Computed values

- SiO2 on Si(110), Si atom (bonded to 1 O at 1.65 Å and 3 Si at 2.35 to 2.39 Å; 1.0 Å into the Si from the interface) in a stack: HSE06 ΔSCF (remark: atoms' shifts narrowly missed their lab check; one small model of the interface; the frozen core made Si's shifts 12% too large in test molecules) ΔBE(Si 2p) vs. the mean in the Si interior 0.83 eV
- Pca2_1 Hf0.5Zr0.5O2:(Al,Ge) with 6.25% Al and 3.12% Ge on the cation sublattice and 1.56% charge-compensating V_O on the O sublattice, fully relaxed (zero stress), one Zr15Hf14Al2GeO63 SQS realization, single ferroelectric domain, Voigt axes 1 ∥ long lattice vector and 3 ∥ P counted from fluorite: hybrid DFT (HSE06) (remark: not checked against measurements; the polar phase is strongly distorted) piezoelectric stress constant e33 -1.52 C/m², piezoelectric stress constant e31 -2.27 C/m², piezoelectric stress constant e32 -1.67 C/m², piezoelectric stress constant e15 -0.34 C/m², piezoelectric stress constant e24 0.83 C/m²
- Cl-saturated Si(111) (one Cl bonded to each top Si atom) after 6.9 Cl per nm² has been adsorbed, 1.15 nm^2 surface supercell: r2SCAN+rVV10 (remark: a rebuilt layer, which a real surface needn't reach; from a provisional projection) avg. ICOHP (Si–Si back bonds, intact), before modification, surface Si binding 1 added Cl -5.51 eV, mean ICOHP of the intact Si–Si back bonds after modification, for surface Si bonded to 1 added Cl -5.65 eV
- Cl_O defect in melt-quenched amorphous InGaZnO4 (quench rate: 3 K/ps), replacing O that had bonds to Ga (1.88 Å), Zn (2.02 and 2.10 Å) and In (2.29 Å), n-type limit (EF at CBM), ½Cl2 and ½O2 reservoirs: HSE06 (relaxed in HSE06) (remark: a learned potential made the glass; not checked against measurements; one site in one model; includes a lasting rearrangement of the glass) charged-state formation energy (q = +1) 1.70 eV, charged-state formation energy (q = -1) 3.56 eV
- gas-phase dissociative ionization e⁻ + HfEt(NMe2) → HfEt + NMe2⁺ + 2 e⁻: B2GP-PLYP-D3(BJ)//ωB97X-D3(BJ) (remark: not checked against measurements; the spin-orbit correction may lower a closed shell slightly too much; a ground state's spin is unsure; the ion is taken intact, though it has a lower isomer) reaction threshold energy from thermochemistry at 0 K 12.93 eV
- a rearranged form of amorphous SiO2 with OH, after replacing 0.7 OH per nm² by F, 1.45 nm² cell: rev-vdW-DF2//r2SCAN+rVV10 (remark: one patch of a glass that a learned potential made) surface-modification-induced change in vacuum level relative to the electrostatic potential at the slab center 0.16 eV
- SiMe2(NMe2)2 adsorbed on bare Co(0001), 1.19 intact molecules per nm²: r2SCAN+rVV10 length of the shortest adsorbate-to-surface N-Co bond 2.25 angstrom, maximum adsorption-induced Si–N bond length change 0.063 angstrom, maximum adsorption-induced C–N bond length change 0.038 angstrom, maximum adsorption-induced Si–C bond length change -0.016 angstrom
- [MoF(OH)2(H2O)3](aq), quartet state, octahedral geometry: ωB97M-V/SMD//B3LYP-D4 with no outer waters WBI of the Mo-F bond 0.50, minimum molybdenum–hydroxide Wiberg bond index 0.60, greatest Wiberg bond index from Mo to a hydroxido ligand 0.61, minimum Mo–water Wiberg bond order 0.24, maximum molybdenum–water bond order (Wiberg) 0.28